At the DFT (r2SCAN) level, ORa (P6$_{3}$/mmc, #194) shows a volume of 22.7 Å³ per atom.

According to DFT (r2SCAN), wurtzite BeO (-3.6% uniaxial deformation along [1$\bar{1}$00]) has a mean electron effective mass of 0.60 electron masses.

According to DFT-LDA, KNp$_{2}$Te$_{6}$ (Immm, #71) (remark: doubtful: the k-mesh, or the interpolation on it, may be too coarse) has a largest spin moment on one atom of 3.268 μB.

According to PET-MAD-S 1.6 (machine-learned potential), In2Cu3SnSb3 (Cm) has a volume of 22.3 Å³ per atom.

At the r²SCAN+D3(BJ) level, Be2F3I (Cm) (+1% uniaxial strain along [010]) shows an energy relative to the unstrained cell of 0.528 meV/atom and a uniaxial stress, positive in tension of 1.097 GPa.

According to DFT (r2SCAN), Al$_{5}$PSb$_{4}$ (R3m, #160) (under biaxial strain of +1% in the (0001) plane) has a volume of 28.0 Å³ per atom.

At the HSE06+D3(BJ) level, C$_{4}$H$_{8}$N$_{10}$O$_{8}$ (P$\bar{1}$, #2) (remark: doubtful) shows a mean electron effective mass of 4.26 electron masses.

According to DFT-LDA, Cs$_{2}$PdS$_{2}$ (Cmc2$_{1}$, #36) has a calculated band gap of 0.93 eV.